Calculated properties

According to r2SCAN meta-GGA, YHf3N4 (P-3m1) has a cell volume per atom of 12 Å³ per atom.

According to r2SCAN+rVV10, γ-germanium(II) selenide (P63mc, #186) has a net magnetization of 0.0 μ_B/atom.

According to r2SCAN+U, Ba3VO3(BO3) (P-1, #2) has a site magnetic moment (max.) of 1.29 Bohr magnetons, a μ0M of 0.00 T and an E(lowest non-FM order) − E(FM) of -186 meV per magnetic atom.

At the r2SCAN+U level, sodium chromium titanium oxide (NaCrTi3O8) (Cm, #8) shows a cell volume per atom of 11 Å³ per atom.

At the DFT-LDA level, La2CBr2 (P-3m1) (compare: mixture) shows a volume in the local-density approximation of 26.68 Å³ per atom and a LDA-calculated formation enthalpy ΔHf at 0 K of -1.127 eV per atom.

At the r2SCAN+rVV10 level, sodium manganese chromium oxide (NaMn2CrO6) (Cm, #8) shows an incompressibility of 73 GPa.

According to DFT (PBE), IrSi2 (Fm-3m) has a net magnetization of 0.0 μ_B/atom.

According to r2SCAN meta-GGA, Lu3YN4 (R-3m) has a cell volume per atom of 14 Å³ per atom.